{"compound": "ordered Sn0.25Ge0.5Si0.25", "space_group": "R3m", "method": "DFT-r2SCAN", "volume [Å³/atom]": 24.9}